Simulation summary

Rh on Sn's site in rutile SnO2 (P42/mnm) (charge 0, spin 1/2, about D2h symmetry, nucleus: Sn with 6 O at 2.06 to 2.07 Å, 5.87 Å from the atom with the most spin, mean of 4 alike) was studied in DD-PBE0 on HSE06 geometries (remark: the isotropic part lacks core polarization), where its isotropic component of the tin-119 hyperfine tensor equals 1.99 MHz and its anisotropic ¹¹⁹Sn hyperfine coupling constant b (A∥ = a + 2b) equals -0.07 MHz.